| crystal | case | functional | calculated smallest direct gap [eV] |
|---|---|---|---|
| cubic strontium zirconate | at 4.5 gigapascals | LDA | 3.511 |